Simulation summary

formula & space group & case & method & remark & result \\
\hline
amorphous In-Ga-Zn oxide (In:Ga:Zn = 2:2:1) & - & O atom (of a hydroxyl; neighbours In at 2.17 Å (which has 6 O), In at 2.24 Å (6 O), In at 2.28 Å (6 O); H at 0.988 Å; 0.99 Å from the defect) at interstitial H (charge +1; as a hydroxyl; nearest metals In at 2.3 Å, Ga at 2.6 Å, In at 2.6 Å, In at 2.7 Å and Ga at 2.9 Å) & LAK ΔSCF on r2SCAN geometries & a learned potential made the glass; without the cell's charged background, about 0.2 eV higher per unit of positive charge & O 1s chemical shift in binding energy, referenced to the average of all O sites in the defect-free film 1.33 eV \\
α-cristobalite SiO2(101) slab with single (Q3) silanols at a coverage of 4.9 nm⁻² & - & O atom (in C6H15HfO3; bonded to C and Hf; one of 2 alike) of the adsorbed product of the step O-Hf(OiPr)3* + H2O → O-Hf(OH)(OiPr)2* + iPrOH (earlier: Hf(OiPr)4 monomer binds at O-H and loses OiPr as iPrOH), coverage 0.61 × 10¹⁴ cm⁻² & PBEsol ΔSCF on r2SCAN+rVV10 geometries & not checked against measurements; the product may have lower forms & core-level O 1s binding-energy shift (relative to O bonded to C and Hf in gaseous Hf(OiPr)4) 0.43 eV \\
m-HfO2(010) with TiN(001) top and bottom electrodes & - & O atom (bonded to 3 Hf at 1.99 to 2.15 Å; 2.6 Å from the defect's centre; 4.1 Å into the monoclinic HfO2(010) from the electrode's outer plane) at interstitial N (2.1 Å into the monoclinic HfO2(010) from the electrode's outer plane) in a stack & LAK ΔSCF on r2SCAN geometries & atoms' shifts narrowly missed their lab check; one small model of the interface; the stack has a lower, rebuilt form; includes a wider rearrangement of the stack; atoms move off their sites & O 1s core-level shift (CLS) referenced to the same atom in the defect-free cell -0.99 eV \\
amorphous SiO2 capped with amorphous HfO2 & - & O atom (bonded to 1 Si at 1.61 Å and 1 Ti at 1.88 Å with an angle of 140°; bonded to the added Ti; 0.2 Å into the amorphous SiO2 from the interface) at Ti on Hf's site (charge -1; spin moment 1 μB; at the interface) in a stack & PBEsol ΔSCF on HSE06 geometries & atoms' shifts narrowly missed their lab check; one small model of the interface; the mean of any spin-split line; includes a wider rearrangement of the stack; includes this model's interface dipole & ΔBE(O 1s) vs. the interior mean of defect-free amorphous HfO2 0.51 eV \\
wurtzite AlN & P63mc & C_N-O_N pair, charge 0, atom: O with 4 Al at 1.93 to 2.03 Å, part of the defect & HSE06 ΔSCF on r2SCAN geometries & such values missed their lab check & O 1s core-level shift with respect to O_N in the +1 charge state -0.66 eV \\
amorphous InGaZnO4 capped with amorphous SiO2 & - & O atom (bonded to 1 H at 0.98 Å, 1 Ga at 1.85 Å and 1 In at 2.29 Å; bonded to the added H; 2.0 Å into the amorphous InGaZnO4 from the interface) at an O vacancy with added H (charge +3; 1.2 Å into the amorphous InGaZnO4 from the interface) in a stack & r2SCAN ΔSCF on HSE06 geometries & atoms' shifts narrowly missed their lab check; one small model of the interface; includes a wider rearrangement of the stack; atoms move off their sites; the passivant doesn't stay bonded at the defect & ΔBE(O 1s) vs. the interior mean of defect-free amorphous InGaZnO4 1.79 eV \\
indium gallium oxide (amorphous, 1 In per 2 Ga) & - & O atom (neighbours Ga at 1.95 Å (which has 5 O), In at 2.10 Å (6 O), In at 2.11 Å (6 O); 3.62 Å from the defect) at an O vacancy (charge 0; the missing O was bonded to 2 In and 1 Ga; nearest metals Ga at 1.6 Å, In at 1.9 Å, In at 2.4 Å, Ga at 3.0 Å and Ga at 3.4 Å) & HSE06 ΔSCF on r2SCAN geometries & not checked against measurements; a learned potential made the glass & O 1s chemical shift in binding energy, referenced to the average of all O sites in the defect-free film -1.12 eV \\
B1 MgO & - & V_Mg center, charge -2, atom: O with 5 Mg at 1.98 to 2.05 Å, 2.2 Å from the defect & PBEsol ΔSCF on r2SCAN geometries & such values missed their lab check & O 1s XPS chemical shift relative to the defect-free host -1.43 eV \\
low-density a-InGaZnO4 model with ρ = 5.53 g·cm⁻³ & - & O atom (neighbours Ga at 1.76 Å (which has 4 O), Ga at 1.79 Å (4 O)), pristine structure from quench run 5 & r2SCAN ΔSCF & not checked against measurements; a learned potential made the glass & O 1s chemical shift in binding energy, referenced to the average of all O sites in the defect-free film -0.67 eV \\
amorphous Al2O3 sandwiched between TiN(001) electrodes with 5.2 additional O atoms/nm² & - & O atom (bonded to 2 Al at 1.83 to 1.91 Å and 1 Y at 2.26 Å; bonded to the added Y; 4.2 Å into the amorphous Al2O3 from the electrode's outer plane) at Y on Al's site (3.6 Å into the amorphous Al2O3 from the electrode's outer plane) in a stack & r2SCAN ΔSCF & atoms' shifts narrowly missed their lab check; one small model of the interface; the stack has a lower, rebuilt form; includes a wider rearrangement of the stack; atoms move off their sites & O 1s core-level shift (CLS) referenced to the same atom in the defect-free cell -0.10 eV \\
2H-MoS2 & P63/mmc & O_S-V_Mo pair, 2H polytype, at the measured lattice, charge -2, atom: O with 2 Mo at 1.91 to 2.00 Å, part of the defect & PBEsol ΔSCF on r2SCAN geometries & such values missed their lab check & O 1s core-level shift with respect to O_S in the 0 charge state -1.85 eV \\
TiN(001)/a-ZrO2/TiN(001) stack & - & O atom (bonded to 1 Ti at 2.07 Å and 3 Zr at 2.11 to 2.16 Å; 2.0 Å into the amorphous ZrO2 from the electrode's outer plane) in a stack & LAK ΔSCF on r2SCAN geometries & atoms' shifts narrowly missed their lab check; one small model of the interface; the stack has a lower, rebuilt form; the shift's zero is unsure by a few tenths of an eV & O 1s CLS vs. mean BE in a-ZrO2 at 3–5.5 Å from the metal 0.22 eV \\
tetragonal ZrSiO4 & I41/amd & F_O center, charge +1, atom: O with 1 Si at 1.59 Å and 2 Zr at 2.19 to 2.27 Å, 2.4 Å from the defect & PBEsol ΔSCF on r2SCAN geometries & such values missed their lab check & O 1s XPS chemical shift relative to the defect-free host 0.77 eV \\
amorphous 1:2:1 indium-gallium-zinc oxide & - & O atom (neighbours Ga at 1.93 Å (which has 4 O), In at 2.18 Å (5 O), In at 2.24 Å (6 O), In at 2.24 Å (5 O); 2.46 Å from the defect) at an O vacancy holding one H (charge +1; as H on metal; the missing O was bonded to 1 In, 2 Ga and 1 Zn; nearest metals Ga at 1.8 Å, In at 2.0 Å, Ga at 2.5 Å, Zn at 2.6 Å and Ga at 3.7 Å) & r2SCAN ΔSCF & not checked against measurements; a learned potential made the glass; without the cell's charged background, about 0.2 eV higher per unit of positive charge & O 1s chemical shift in binding energy, referenced to the average of all O sites in the defect-free film 0.91 eV \\
amorphous In-Ga-Zn oxide (In:Ga:Zn = 2:1:2) & - & O atom (neighbours In at 2.05 Å (which has 6 O), In at 2.14 Å (5 O), In at 2.17 Å (4 O); 2.58 Å from the defect) at an O vacancy holding two H (charge 0; as two H on metals; the missing O was bonded to 2 In and 2 Zn; nearest metals In at 2.2 Å, In at 2.2 Å, Zn at 2.6 Å, Zn at 3.1 Å and In at 3.7 Å) & LAK ΔSCF on r2SCAN geometries & not checked against measurements; a learned potential made the glass & O 1s chemical shift in binding energy, referenced to the average of all O sites in the defect-free film -0.78 eV \\
hydroxylated m-HfO2(-111) with terminal and bridging OH coverages of 2.3 and 2.3 nm⁻² & - & O atom (bonded to C, and to Hf of the surface; one of 2 alike) of intact adsorbed CO2, coverage 0.76 × 10¹⁴ cm⁻² & PBEsol ΔSCF on r2SCAN+rVV10 geometries & not checked against measurements; at best metastable, as a reacted form is lower & chemical shift ΔE_b of the oxygen 1s binding energy relative to oxygen bonded to carbon in CO2 vapour -4.42 eV \\
sapphire (Al2O3) & - & C_Al-Mg_Al pair, charge 0, atom: O with 1 C at 1.28 Å, 1 Mg at 2.04 Å and 1 Al at 2.22 Å, 1.3 Å from the defect & r2SCAN ΔSCF & such values missed their lab check & O 1s XPS chemical shift relative to the defect-free host 2.22 eV; initial-state term of ΔE_B(O 1s) (defective minus perfect crystal) 2.19 eV; final-state contribution to the O 1s core-level shift relative to the perfect crystal 0.03 eV \\
amorphous 4:1:1 indium-gallium-zinc oxide & - & O atom (neighbours Ga at 1.94 Å (which has 5 O), Zn at 2.05 Å (4 O), In at 2.21 Å (5 O), In at 2.23 Å (6 O); 2.57 Å from the defect) at an O vacancy (charge +2; the missing O was bonded to 3 In and 1 Zn; nearest metals Zn at 2.1 Å, In at 2.4 Å, In at 2.7 Å, In at 2.8 Å and Ga at 3.2 Å) & LAK ΔSCF on r2SCAN geometries & not checked against measurements; a learned potential made the glass; includes a lasting rearrangement of the glass; without the cell's charged background, about 0.2 eV higher per unit of positive charge & O 1s chemical shift in binding energy, referenced to the average of all O sites in the defect-free film 0.73 eV \\
amorphous 2:1:1 indium-gallium-zinc oxide & - & O atom (neighbours Ga at 1.86 Å (which has 4 O), Zn at 1.92 Å (4 O), In at 2.14 Å (6 O)), pristine structure from quench run 6 & r2SCAN ΔSCF & not checked against measurements; a learned potential made the glass & O 1s chemical shift in binding energy, referenced to the average of all O sites in the defect-free film -0.07 eV \\
amorphous In-Ga-Zn oxide (In:Ga:Zn = 5:1:3) & - & O atom (neighbours Zn at 1.99 Å (which has 4 O), In at 2.13 Å (5 O), In at 2.15 Å (5 O), In at 2.19 Å (5 O); 2.43 Å from the defect) at an O vacancy holding one H (charge +1; as H on metal; the missing O was bonded to 3 In and 1 Zn; nearest metals In at 2.0 Å, In at 2.4 Å, In at 2.5 Å, Zn at 2.9 Å and In at 3.4 Å) & LAK ΔSCF on r2SCAN geometries & not checked against measurements; a learned potential made the glass; the structure isn't a minimum in HSE06; without the cell's charged background, about 0.2 eV higher per unit of positive charge & O 1s chemical shift in binding energy, referenced to the average of all O sites in the defect-free film 0.17 eV \\
Al-doped HfO2/SiO2 gate stack on Si(001) & - & O atom (bonded to 1 Si at 1.64 Å and 2 Hf at 2.07 to 2.31 Å; 1.4 Å into the amorphous HfO2 from the SiO2/HfO2 interface nearest the channel's upper face) in a stack & r2SCAN ΔSCF on HSE06 geometries & atoms' shifts narrowly missed their lab check; one small model of the interface; includes this model's interface dipole & O 1s binding energy shift with respect to the average peak position within the amorphous SiO2 on the upper surface of the channel -0.21 eV \\
O-precovered Ru(0001) (0.25 ML, hcp sites, 2×2) & - & O atom (bonded to H and C; donating an H bond to O) of intact adsorbed hexafluoroacetylacetone (enol), coverage 0.99 × 10¹⁴ cm⁻² & r2SCAN ΔSCF on r2SCAN+rVV10 geometries & not checked against measurements & core-level O 1s binding-energy shift (relative to O bonded to H and C in gaseous Hhfac, after adding the adsorbate-free surface's work function) -2.29 eV; initial-state part of the O 1s shift (relative to O bonded to H and C in gaseous Hhfac, after adding the adsorbate-free surface's work function) -0.10 eV; final-state (screening) part of the O 1s shift (relative to O bonded to H and C in gaseous Hhfac, after adding the adsorbate-free surface's work function) -2.19 eV \\
HfZrO4 & Pc & N on O's site next to a vacancy of O, polar orthorhombic phase, Hf and Zr in alternate (001) planes, charge +1, on the O site with 2 Hf at 2.04 to 2.13 Å and 1 Zr at 2.17 Å and the O site with 2 Hf at 2.13 to 2.25 Å and 2 Zr at 2.13 to 2.26 Å, atom: O with 2 Hf at 2.04 to 2.15 Å and 2 Zr at 2.20 to 2.33 Å, 4.3 Å from the defect & PBEsol ΔSCF on r2SCAN geometries & such values missed their lab check & ΔE_B(O 1s) relative to the same site in the perfect lattice 0.54 eV; ΔE_B(O 1s) relative to the perfect-crystal O site average 0.76 eV \\
amorphous Ga2O3 & - & O atom (of a hydroxyl; neighbours Ga at 1.88 Å (which has 5 O), Ga at 2.08 Å (6 O); H at 0.968 Å; 0.97 Å from the defect) at interstitial H (charge -1; as a hydroxyl; nearest metals Ga at 2.4 Å, Ga at 2.4 Å, Ga at 2.8 Å, Ga at 3.2 Å and Ga at 3.4 Å) & HSE06 ΔSCF on r2SCAN geometries & a learned potential made the glass; metals trap two of the electrons, and in HSE06 such forms are almost never as stable as charge +1; includes a lasting rearrangement of the glass; without the cell's charged background, about 0.2 eV higher per unit of positive charge & O 1s chemical shift in binding energy, referenced to the average of all O sites in the defect-free film 0.87 eV \\
indium gallium oxide (amorphous, 3 In per 1 Ga) & - & O atom (neighbours Ga at 1.89 Å (which has 5 O), In at 2.16 Å (5 O), In at 2.22 Å (6 O), In at 2.25 Å (5 O); 3.89 Å from the defect) at an O vacancy (charge +2; the missing O was bonded to 1 In and 2 Ga; nearest metals Ga at 2.1 Å, In at 2.3 Å, Ga at 2.8 Å, In at 3.4 Å and Ga at 3.4 Å) & HSE06 ΔSCF on r2SCAN geometries & not checked against measurements; a learned potential made the glass; includes a lasting rearrangement of the glass; without the cell's charged background, about 0.2 eV higher per unit of positive charge & O 1s chemical shift in binding energy, referenced to the average of all O sites in the defect-free film 0.23 eV \\
gallium zinc oxide (amorphous, 2 Ga per 1 Zn) & - & O atom (neighbours Ga at 1.90 Å (which has 4 O), Ga at 1.93 Å (5 O), Zn at 2.05 Å (6 O), Zn at 2.12 Å (4 O)), pristine structure from quench run 1 & r2SCAN ΔSCF & not checked against measurements; a learned potential made the glass & O 1s chemical shift in binding energy, referenced to the average of all O sites in the defect-free film -0.24 eV \\
amorphous In3GaZn2O8 capped with amorphous HfO2 & - & O atom (bonded to 1 Ga at 1.84 Å and 2 In at 2.12 to 2.21 Å; 5.7 Å into the amorphous In3GaZn2O8 from the interface) in a stack & HSE06 ΔSCF & atoms' shifts narrowly missed their lab check; one small model of the interface & oxygen 1s binding energy minus its average over the interior of the amorphous In3GaZn2O8 layer 0.09 eV \\
HfO2 on GaAs(001) (Ga-term.) & - & O atom (bonded to 4 Hf at 2.15 to 2.35 Å; 5.6 Å into the amorphous HfO2 from the interface) in a stack & PBEsol ΔSCF on HSE06 geometries & atoms' shifts narrowly missed their lab check; one small model of the interface & oxygen 1s binding energy minus its average over the interior of the amorphous HfO2 layer 0.05 eV; initial-state (IS) term of the O 1s core-level shift (CLS) with the mean line inside the amorphous HfO2 taken as zero 0.09 eV; total minus initial-state O 1s core-level shift (both relative to the mean line inside the amorphous HfO2) -0.04 eV \\
amorphous InGaZnO4 capped with amorphous Al2O3 & - & O atom (bonded to 1 Ga at 1.89 Å, 2 Zn at 2.05 to 2.06 Å and 1 In at 2.29 Å; 2.5 Å from the defect's centre; 5.7 Å into the amorphous InGaZnO4 from the interface) at an O vacancy (charge 0; 6.4 Å into the amorphous InGaZnO4 from the interface) in a stack & PBEsol ΔSCF on HSE06 geometries & atoms' shifts narrowly missed their lab check; one small model of the interface & O 1s core-level shift (CLS) referenced to the same atom in the defect-free cell 0.30 eV; initial-state O 1s binding energy shift relative to the same atom in the defect-free structure 0.56 eV; final-state term of ΔE_B(O 1s) relative to the same atom in the defect-free model -0.26 eV \\
SiO2 on Si(001) & - & O atom (bonded to 2 Si at 1.62 to 1.66 Å with an angle of 156°; 2.5 Å from the defect's centre; 0.3 Å into the amorphous SiO2 from the interface) at an O vacancy (charge 0; 0.5 Å into the amorphous SiO2 from the interface) in a stack & HSE06 ΔSCF & atoms' shifts narrowly missed their lab check; one small model of the interface & ΔBE(O 1s) vs. the interior mean of defect-free amorphous SiO2 -1.26 eV \\
amorphous Al2O3 capped with amorphous HfO2 & - & O atom (bonded to 3 Hf at 2.03 to 2.12 Å; 2.8 Å from the defect's centre; 5.8 Å into the amorphous HfO2 from the interface) at interstitial H (charge -1; 4.2 Å into the amorphous HfO2 from the interface) in a stack & r2SCAN ΔSCF on HSE06 geometries & atoms' shifts narrowly missed their lab check; one small model of the interface; includes a wider rearrangement of the stack & ΔBE(O 1s) vs. the interior mean of defect-free amorphous HfO2 -0.28 eV \\
amorphous 1:4:1 indium-gallium-zinc oxide & - & O atom (neighbours Ga at 1.86 Å (which has 4 O), Ga at 1.87 Å (4 O), Zn at 2.32 Å (5 O), In at 2.42 Å (4 O); 3.23 Å from the defect) at an O vacancy (charge 0; the missing O was bonded to 1 In and 1 Ga; nearest metals Ga at 1.6 Å, In at 1.7 Å, Ga at 2.8 Å, Zn at 3.0 Å and Ga at 3.7 Å) & LAK ΔSCF on r2SCAN geometries & not checked against measurements; a learned potential made the glass & O 1s chemical shift in binding energy, referenced to the average of all O sites in the defect-free film -0.24 eV \\